Simulation summary

ZrCuSi [No. 129] by r²SCAN => reflectance at 450 nm 47 %, reflectance at 550 nm 47 %, reflectance at 633 nm 46 %, reflectance at 650 nm 46 %
YMg5Pd [Cmcm] by r²SCAN => reflectance at 450 nm 71 %, reflectance at 550 nm 72 %, reflectance at 633 nm 73 %, reflectance at 650 nm 74 %
NbPd<sub>12</sub>Sn<sub>3</sub> [No. 123] by r²SCAN => reflectance at 450 nm 60 %, reflectance at 550 nm 66 %, reflectance at 633 nm 65 %, reflectance at 650 nm 64 %
Ti<sub>5</sub>Zn<sub>2</sub>C<sub>3</sub> [No. 166] by r²SCAN => reflectance at 450 nm 49 %, reflectance at 550 nm 38 %, reflectance at 633 nm 40 %, reflectance at 650 nm 40 %
Ca<sub>3</sub>La<sub>3</sub>Si<sub>4</sub> [No. 38] by r²SCAN => reflectance at 450 nm 49 %, reflectance at 550 nm 48 %, reflectance at 633 nm 48 %, reflectance at 650 nm 47 %
TaPdPtCu [No. 119] by r²SCAN => reflectance at 450 nm 51 %, reflectance at 550 nm 51 %, reflectance at 633 nm 49 %, reflectance at 650 nm 49 %
Ti<sub>3</sub>Nb<sub>3</sub>Al<sub>2</sub> [No. 47] by r²SCAN => reflectance at 450 nm 54 %, reflectance at 550 nm 60 %, reflectance at 633 nm 60 %, reflectance at 650 nm 60 %
Ir<sub>5</sub>Pt [No. 65] by r²SCAN => reflectance at 450 nm 75 %, reflectance at 550 nm 75 %, reflectance at 633 nm 75 %, reflectance at 650 nm 76 %
CrNi2Zn [P4/mmm] by r²SCAN => reflectance at 450 nm 64 %, reflectance at 550 nm 66 %, reflectance at 633 nm 70 %, reflectance at 650 nm 70 %
AgGa<sub>5</sub> [No. 123] by r²SCAN => reflectance at 450 nm 91 %, reflectance at 550 nm 90 %, reflectance at 633 nm 89 %, reflectance at 650 nm 89 %
CrZnAl<sub>2</sub> [No. 119] by r²SCAN => reflectance at 450 nm 55 %, reflectance at 550 nm 51 %, reflectance at 633 nm 51 %, reflectance at 650 nm 48 %
Sr<sub>2</sub>MgPd<sub>4</sub>In<sub>3</sub> [No. 115] by r²SCAN => reflectance at 450 nm 46 %, reflectance at 550 nm 71 %, reflectance at 633 nm 71 %, reflectance at 650 nm 71 %
ZrV<sub>8</sub>W<sub>3</sub> [No. 156] by r²SCAN => reflectance at 450 nm 61 %, reflectance at 550 nm 60 %, reflectance at 633 nm 62 %, reflectance at 650 nm 61 %
Mg<sub>3</sub>In [No. 194] by r²SCAN => reflectance at 450 nm 85 %, reflectance at 550 nm 83 %, reflectance at 633 nm 82 %, reflectance at 650 nm 82 %
Mg<sub>12</sub>InGa<sub>3</sub> [No. 123] by r²SCAN => reflectance at 450 nm 80 %, reflectance at 550 nm 80 %, reflectance at 633 nm 83 %, reflectance at 650 nm 83 %
Zr<sub>2</sub>CoH<sub>5</sub> [No. 130] by r²SCAN => reflectance at 450 nm 45 %, reflectance at 550 nm 51 %, reflectance at 633 nm 48 %, reflectance at 650 nm 48 %
Zr<sub>3</sub>GeAs<sub>2</sub> [No. 71] by r²SCAN => reflectance at 450 nm 47 %, reflectance at 550 nm 44 %, reflectance at 633 nm 40 %, reflectance at 650 nm 40 %
NbPd<sub>14</sub>Zn [No. 123] by r²SCAN => reflectance at 450 nm 64 %, reflectance at 550 nm 67 %, reflectance at 633 nm 70 %, reflectance at 650 nm 71 %
Hf<sub>2</sub>AsTe<sub>2</sub> [No. 166] by r²SCAN+rVV10 => reflectance at 450 nm 35 %, reflectance at 550 nm 38 %, reflectance at 633 nm 35 %, reflectance at 650 nm 35 %
ScMg<sub>4</sub>Ga<sub>5</sub> [No. 123] by r²SCAN => reflectance at 450 nm 64 %, reflectance at 550 nm 72 %, reflectance at 633 nm 77 %, reflectance at 650 nm 78 %
CuAu<sub>8</sub>Zn<sub>2</sub> [No. 12] by r²SCAN => reflectance at 450 nm 49 %, reflectance at 550 nm 68 %, reflectance at 633 nm 85 %, reflectance at 650 nm 87 %
Hf<sub>2</sub>PdGa [No. 123] by r²SCAN => reflectance at 450 nm 48 %, reflectance at 550 nm 53 %, reflectance at 633 nm 53 %, reflectance at 650 nm 54 %
Y<sub>2</sub>NiRh [No. 123] by r²SCAN => reflectance at 450 nm 40 %, reflectance at 550 nm 40 %, reflectance at 633 nm 53 %, reflectance at 650 nm 55 %
Sc3CuAg2 [P4/mmm] by r²SCAN => reflectance at 450 nm 35 %, reflectance at 550 nm 34 %, reflectance at 633 nm 46 %, reflectance at 650 nm 48 %
BaCu4Ga4 [I4/m] by r²SCAN => reflectance at 450 nm 61 %, reflectance at 550 nm 65 %, reflectance at 633 nm 63 %, reflectance at 650 nm 63 %
TiNi3-type ThPd<sub>3</sub> by r²SCAN => reflectance at 450 nm 49 %, reflectance at 550 nm 48 %, reflectance at 633 nm 46 %, reflectance at 650 nm 46 %
CaPdIn2 [Cmcm] by r²SCAN => reflectance at 450 nm 53 %, reflectance at 550 nm 51 %, reflectance at 633 nm 54 %, reflectance at 650 nm 55 %
Ta<sub>5</sub>Mo<sub>3</sub> [No. 10] by r²SCAN => reflectance at 450 nm 53 %, reflectance at 550 nm 55 %, reflectance at 633 nm 56 %, reflectance at 650 nm 56 %
LaYSe<sub>2</sub> [No. 160] by r²SCAN+rVV10 => reflectance at 450 nm 19 %, reflectance at 550 nm 25 %, reflectance at 633 nm 45 %, reflectance at 650 nm 50 %
Ti2AlGe3 [Amm2] by r²SCAN => reflectance at 450 nm 52 %, reflectance at 550 nm 50 %, reflectance at 633 nm 51 %, reflectance at 650 nm 51 %
V<sub>3</sub>InSb<sub>5</sub> [No. 191] by r²SCAN+rVV10 => reflectance at 450 nm 50 %, reflectance at 550 nm 46 %, reflectance at 633 nm 50 %, reflectance at 650 nm 51 %
Ti<sub>4</sub>Mo<sub>3</sub>Rh [No. 47] by r²SCAN => reflectance at 450 nm 54 %, reflectance at 550 nm 56 %, reflectance at 633 nm 59 %, reflectance at 650 nm 59 %